{"compound": "amorphous Al2O3 with 7.2 OH/nm²", "system": "Mo(CO)6 adsorbed on a full inhibitor layer of benzotriazole (bound by benzotriazole + OH* → C6H4N3* + H2O; 3.6 per nm²), A = 1.11 nm², P = 10 Pa", "method": "transition-state theory on optB88-vdW//r2SCAN+rVV10", "remark": "not checked against measurements; one patch of a glass that a learned potential made; the slab has a lower form; with estimated vibrations", "lg θeq for molecular adsorption at 250 °C, with no reactions considered": -6.1}